At the WC level, Lu3S4 in C2/m shows a N(E) within ~0.4 eV of E_F of 0.235 states/eV per atom.

At the DFT-r2SCAN level, MoVN2 in P-6 shows a N(E) within ~0.4 eV of E_F of 0.463 states/eV per atom.

At the DFT-r2SCAN level, Nb3Fe in C2/m shows a N(E) within ~0.4 eV of E_F of 1.029 states/eV per atom, a spin polarization ratio near the Fermi energy of -4.73 % and a maximum site-projected spin moment of 2.327 Bohr magnetons.

According to TM, GaFeN8 in P-1 has a N(E) within ~0.4 eV of E_F of 0.217 states/eV per atom.

At the mBEEF level, Ti8Fe3Ni in P422 shows a N(E) within ~0.4 eV of E_F of 1.078 states/eV per atom.

According to DFT-PBEsol, Ti2PtRuSi2 in Pmn21 has a N(E) within ~0.4 eV of E_F of 0.667 states/eV per atom, a G_VRH of 96.42 GPa, a VRH-averaged elastic modulus E of 250.5 GPa, a Poisson's ratio (Voigt–Reuss–Hill average) of 0.299, a longitudinal sound velocity v_l (polycrystalline) of 6.243 km/s and a polycrystalline transverse sound velocity of 3.342 km/s.

According to DFT (LDA), MgHfP2 in R-3m has a N(E) within ~0.4 eV of E_F of 0.188 states/eV per atom.

According to r2SCAN+SOC, Y3Ag in P4/mmm has a N(E) within ~0.4 eV of E_F of 1.350 states/eV per atom.

At the r2SCAN-L level, InSb-IV in Cmcm (+1.2% axial strain in the [001] direction) shows a N(E) within ~0.4 eV of E_F of 0.408 states/eV per atom, an E(ε) − E(0) of -0.398 meV/atom and a longitudinal stress in uniaxial tension (+) or compression (−) of 0.335 GPa.

At the DFT-r2SCAN level, Rh3Cu6InSn2 in C2/m shows a N(E) within ~0.4 eV of E_F of 0.358 states/eV per atom.

According to DFT-PBEsol, Cu3C in R-3c has a N(E) within ~0.4 eV of E_F of 0.494 states/eV per atom, a C11 of 144.7 GPa, a C12 of 130.0 GPa, a C13 of 118.2 GPa, a C33 of 158.2 GPa and a C44 of 22.36 GPa.

According to MS-B86bl, Mg3Sn3S2Se4 in P-3m1 has a N(E) within ~0.4 eV of E_F of 0.108 states/eV per atom.

At the HSEsol level, Ti3RuRh2 in P4/mmm shows a N(E) within ~0.4 eV of E_F of 0.721 states/eV per atom.

According to DFT-PBEsol, CrAu5 in Cmmm (ε_biax = -0.75% in the (001) plane) has a N(E) within ~0.4 eV of E_F of 0.416 states/eV per atom, a highest Γ-point phonon frequency of the simulation cell of 193.1 cm^-1, a maximum site-projected spin moment of 3.662 Bohr magnetons, an E(ε) − E(0) of 0.495 meV/atom and a mean in-plane stress (negative in compression) of -0.863 GPa.

At the r2SCAN+SOC level, Nb8Ni3Ru in C2/m shows a N(E) within ~0.4 eV of E_F of 0.951 states/eV per atom.

According to r2SCAN+rVV10, Sn2Se2S in Pm has a N(E) within ~0.4 eV of E_F of 0.359 states/eV per atom, a highest Γ-point phonon frequency of the simulation cell of 259.0 cm^-1 and an energy relative to the composition-weighted average of Sn2Se3 and Sn2S3 in their R-3m forms of 4.686 meV/atom.

According to DFT-HSE06, δ-Ni2Al3 in P-3m1 has a N(E) within ~0.4 eV of E_F of 0.212 states/eV per atom and a highest Γ-point phonon frequency of the simulation cell of 380.6 cm^-1.

According to optB86b-vdW+SOC, Pd4Pt in Fmmm has a N(E) within ~0.4 eV of E_F of 1.622 states/eV per atom.

At the PBEsol+SOC level, VRuIr2O8 in Immm shows a N(E) within ~0.4 eV of E_F of 0.546 states/eV per atom, a maximum site-projected spin moment of 0.695 Bohr magnetons and a magnitude of the largest atomic orbital magnetic moment of 0.032 Bohr magnetons.

At the DFT-HSE06 level, CaPtIn2 in Cmcm shows a N(E) within ~0.4 eV of E_F of 0.341 states/eV per atom.

According to WC, CrAu3 in Pm-3m (remark: not the ground state) has a N(E) within ~0.4 eV of E_F of 0.470 states/eV per atom and a maximum site-projected spin moment of 3.566 Bohr magnetons.

According to DFT-r2SCAN, HfTaSi in P4/nmm has a N(E) within ~0.4 eV of E_F of 0.390 states/eV per atom.

According to TPSS, Ta4V3 in P6/mmm has a N(E) within ~0.4 eV of E_F of 1.039 states/eV per atom.

At the r2SCAN+SOC level, CoGe2 in Cmce (+1.5% biaxial strain in the (001) plane) shows a N(E) within ~0.4 eV of E_F of 0.412 states/eV per atom.

At the MS-B86bl level, Cs2ZnCl3F2 in Amm2 shows a N(E) within ~0.4 eV of E_F of 1.313 states/eV per atom.

According to DFT (LDA), Pd3Al in P4/mbm has a N(E) within ~0.4 eV of E_F of 0.637 states/eV per atom.

At the HSE03 level, CoNiP in P4/nmm (remark: doubtful: the average over energy may be far from the value at the Fermi level itself, and can even change the other way) shows a N(E) within ~0.4 eV of E_F of 0.211 states/eV per atom.

According to SG4, LuSiS in P4/nmm has a N(E) within ~0.4 eV of E_F of 0.281 states/eV per atom.

At the DFT-r2SCAN level, Ca2Sn3Zn in P1 shows a N(E) within ~0.4 eV of E_F of 0.415 states/eV per atom.

According to r2SCAN+rVV10, Ti2MoZr6N3 in C2/m (-2% axial strain in the [010] direction) has a N(E) within ~0.4 eV of E_F of 0.676 states/eV per atom, an E(ε) − E(0) of 3.067 meV/atom and a longitudinal stress in uniaxial tension (+) or compression (−) of -2.823 GPa.

At the r2SCAN+rVV10 level, ordered Ta0.5Nb0.5Co5 in C2/m shows a N(E) within ~0.4 eV of E_F of 0.740 states/eV per atom, a spin polarization ratio near the Fermi energy of -52.45 %, a maximum site-projected spin moment of 1.744 Bohr magnetons and an energy relative to the composition-weighted average of TaCo5 and NbCo5 in their Cmmm forms of 0.154 meV/atom.

According to AM05, PtF3 in R-3c has a N(E) within ~0.4 eV of E_F of 0.542 states/eV per atom.